Simulation summary

a-InGaZnO4 (cooling rate 270 K/ps), Ga atom (bonded to 4 O; 3.32 Å from the defect) at an O vacancy holding two H (charge +2; as one H on metal and a hydroxyl; the missing O was bonded to 3 Zn; nearest metals Zn at 1.8 Å, Zn at 2.2 Å, Zn at 2.5 Å, Zn at 3.2 Å and In at 3.7 Å) | r2SCAN meta-GGA (remark: not checked against measurements; a learned potential made the glass; without the cell's charged background, about 0.2 eV higher per unit of positive charge; with the core hole its sign may differ) | Ga 1s binding energy shift without final-state effects, relative to the Ga average in the defect-free film -0.29 eV | initial-state Ga 1s core-level binding energy shift relative to the same atom in the defect-free structure -0.22 eV